## baddeleyite-type hafnium oxide, S_O-Fᵢ associate, charge 0, spin 1/2, on the O site with 3 Hf at a mean 2.08 Å, about C1 symmetry, nucleus: O with 4 Hf at 2.16 to 2.31 Å, 2.94 Å from the atom with the most spin
HSE results
remark: this charge is never the stable one; the sign means little, as η is near 1
quadrupole coupling eQVzz/h of ¹⁷O: 0.70 MHz
field-gradient asymmetry η: 0.93

## theta-alumina [C2/m], point defect Mg_Al, charge 0, spin 1/2, on the Al site with 6 O at a mean 1.93 Å, about C1 symmetry, nucleus: O with 2 Al at 1.83 to 1.96 Å and 1 Mg at 2.12 Å, with the most spin
r2SCAN on HSE06 geometries results
remark: HSE06, which gave the structure, may spread the hole too far
quadrupole coupling eQVzz/h of ¹⁷O: -9.23 MHz
net spin on the atom (in its Voronoi cell): 0.581 electrons

## β-gallium oxide, S_O-V_O associate, charge +1, spin 1/2, on the O site with 3 Ga at a mean 1.91 Å and the O site with 3 Ga at a mean 1.91 Å, about C1 symmetry, nucleus: O with 3 Ga at 1.84 to 1.95 Å, 1.86 Å from the atom with the most spin
r2SCAN on HSE06 geometries results
remark: this charge is never the stable one
quadrupole coupling eQVzz/h of ¹⁷O: 6.55 MHz
net spin on the atom (in its Voronoi cell): 0.069 electrons

## monoclinic zirconia, Al_Zr-Fᵢ associate, charge -1, spin 1/2, about C1 symmetry, nucleus: O with 1 O at 2.07 Å and 3 Zr at 2.09 to 2.18 Å, 2.07 Å from the atom with the most spin
r2SCAN on HSE06 geometries results
remark: this charge is never the stable one
quadrupole coupling eQVzz/h of ¹⁷O: -3.98 MHz
net spin on the atom (in its Voronoi cell): 0.356 electrons

## hafnon (hafnium silicate), substitutional vanadium on the Hf site, charge 0, spin 1/2, about D2d symmetry, nucleus: O with 1 Si at 1.63 Å, 1 V at 2.05 Å and 1 Hf at 2.27 Å, 2.05 Å from the atom with the most spin, mean of 4 alike
PBEsol on HSE06 geometries results
remark: the sign means little, as η is near 1
quadrupole coupling eQVzz/h of ¹⁷O: -3.92 MHz

## ordered Hf₀.₅Zr₀.₅O₂ [Pc], Mg_Hf-Ta_Hf associate, polar orthorhombic phase, Hf and Zr in alternate (001) planes, charge 0, spin 1/2, about C1 symmetry, nucleus: O with 1 Mg at 2.10 Å, 1 Hf at 2.27 Å and 1 Zr at 2.28 Å, with the most spin
r2SCAN on HSE06 geometries results
quadrupole coupling eQVzz/h of ¹⁷O: -13.5 MHz
net spin on the atom (in its Voronoi cell): 0.802 electrons